Se2S (space group P2_1, monoclinic) / r²SCAN+rVV10 / r.m.s. amplitude of vibration of selenium parallel to the a axis at 298 K: 0.155 Å / rms displacement of Se along the b axis at 298 K: 0.161 Å / Se c-axis RMS displacement at 298 K: 0.114 Å / r.m.s. amplitude of vibration of sulfur parallel to the a axis at 298 K: 0.173 Å / rms displacement of S along the b axis at 298 K: 0.155 Å / S c-axis RMS displacement at 298 K: 0.114 Å
Ag2Ga2TeSe3 (space group C2, monoclinic) / r²SCAN+rVV10 / r.m.s. amplitude of vibration of tellurium parallel to the a axis at 298 K: 0.156 Å / rms displacement of Te along the b axis at 298 K: 0.119 Å / Te c-axis RMS displacement at 298 K: 0.127 Å / r.m.s. amplitude of vibration of selenium parallel to the a axis at 298 K: 0.126 Å / rms displacement of Se along the b axis at 298 K: 0.123 Å / Se c-axis RMS displacement at 298 K: 0.122 Å
Cu2ZnGeTe2S2 (space group Fmm2) / r²SCAN / r.m.s. amplitude of vibration of sulfur parallel to the a axis at 298 K: 0.099 Å / rms displacement of S along the b axis at 298 K: 0.097 Å / S c-axis RMS displacement at 298 K: 0.097 Å
BiZn2SbO6 (space group R3, rhombohedral) / r²SCAN / Bi c-axis RMS displacement at 298 K: 0.080 Å / rms displacement of Bi perpendicular to c at 298 K: 0.085 Å / Zn c-axis RMS displacement at 298 K: 0.140 Å / rms displacement of Zn perpendicular to c at 298 K: 0.078 Å / Sb c-axis RMS displacement at 298 K: 0.083 Å / rms displacement of Sb perpendicular to c at 298 K: 0.059 Å
CrO(SeO4) (space group P-1) / r²SCAN / r.m.s. amplitude of vibration of chromium parallel to the a axis at 298 K: 0.072 Å / rms displacement of Cr along the b axis at 298 K: 0.072 Å / Cr c-axis RMS displacement at 298 K: 0.053 Å / r.m.s. amplitude of vibration of selenium parallel to the a axis at 298 K: 0.066 Å / rms displacement of Se along the b axis at 298 K: 0.066 Å / Se c-axis RMS displacement at 298 K: 0.066 Å
BaCoTeO6 (space group C2, monoclinic) / r²SCAN+U / r.m.s. amplitude of vibration of barium parallel to the a axis at 298 K: 0.099 Å / rms displacement of Ba along the b axis at 298 K: 0.099 Å / Ba c-axis RMS displacement at 298 K: 0.076 Å / r.m.s. amplitude of vibration of cobalt parallel to the a axis at 298 K: 0.066 Å / rms displacement of Co along the b axis at 298 K: 0.063 Å / Co c-axis RMS displacement at 298 K: 0.077 Å
HfGeS4 (space group Cmc2_1, orthorhombic) / r²SCAN+rVV10 / r.m.s. amplitude of vibration of hafnium parallel to the a axis at 298 K: 0.066 Å / rms displacement of Hf along the b axis at 298 K: 0.097 Å / Hf c-axis RMS displacement at 298 K: 0.081 Å / r.m.s. amplitude of vibration of germanium parallel to the a axis at 298 K: 0.082 Å / rms displacement of Ge along the b axis at 298 K: 0.108 Å / Ge c-axis RMS displacement at 298 K: 0.085 Å
Y2CrVO8 (space group F222, orthorhombic) / r²SCAN+U / r.m.s. amplitude of vibration of vanadium parallel to the a axis at 298 K: 0.055 Å / rms displacement of V along the b axis at 298 K: 0.070 Å / V c-axis RMS displacement at 298 K: 0.070 Å / r.m.s. amplitude of vibration of oxygen parallel to the a axis at 298 K: 0.083 Å / rms displacement of O along the b axis at 298 K: 0.100 Å / O c-axis RMS displacement at 298 K: 0.100 Å
SnGeSe4 (space group P-42c, tetragonal) / r²SCAN+rVV10 / Sn c-axis RMS displacement at 298 K: 0.114 Å / rms displacement of Sn perpendicular to c at 298 K: 0.115 Å / Ge c-axis RMS displacement at 298 K: 0.112 Å / rms displacement of Ge perpendicular to c at 298 K: 0.118 Å / Se c-axis RMS displacement at 298 K: 0.149 Å / rms displacement of Se perpendicular to c at 298 K: 0.129 Å
AgCuGa2Te2Se2 (space group C2, monoclinic) / r²SCAN+rVV10 / r.m.s. amplitude of vibration of selenium parallel to the a axis at 298 K: 0.108 Å / rms displacement of Se along the b axis at 298 K: 0.114 Å / Se c-axis RMS displacement at 298 K: 0.110 Å
SrAl2As2O7 (space group R32) / r²SCAN / Sr c-axis RMS displacement at 298 K: 0.096 Å / rms displacement of Sr perpendicular to c at 298 K: 0.102 Å / Al c-axis RMS displacement at 298 K: 0.095 Å / rms displacement of Al perpendicular to c at 298 K: 0.083 Å / As c-axis RMS displacement at 298 K: 0.092 Å / rms displacement of As perpendicular to c at 298 K: 0.089 Å
Cu4CoGe2S7 (space group C2, monoclinic) / r²SCAN / r.m.s. amplitude of vibration of copper parallel to the a axis at 298 K: 0.116 Å / rms displacement of Cu along the b axis at 298 K: 0.115 Å / Cu c-axis RMS displacement at 298 K: 0.115 Å / r.m.s. amplitude of vibration of cobalt parallel to the a axis at 298 K: 0.094 Å / rms displacement of Co along the b axis at 298 K: 0.093 Å / Co c-axis RMS displacement at 298 K: 0.093 Å